Simulation summary

crystal & system & functional & remark & result \\
\hline
bare Co(0001) surface & Cl atom (bonded to Ti, and to 2 Co of the surface; one of 2 alike) of intact adsorbed TiCl4, coverage 1.19 per nm² & r2SCAN+rVV10 & - & bond length Cl-Ti 2.44 Å; bond length Cl-Co (to the surface) 2.45 Å; height above the adsorbate-free surface's top heavy atom 2.2 Å \\
F-covered AlN(0001) (3 F per 4 topmost Al) & Cl atom (bonded to Ti, and to Al of the surface; one of 2 alike) of intact adsorbed TiCl4, coverage 1.00 per nm² & r2SCAN+rVV10 & the slab has an unscreened polarization field; a bond of the surface opens & bond length Cl-Ti 2.55 Å; bond length Cl-Al (to the surface) 2.29 Å; height above the adsorbate-free surface's top heavy atom 0.6 Å \\